- orthorhombic Tl₂GeO₃ (Pnma): DFT-r2SCAN calculated direct gap E_g^dir 1.84 eV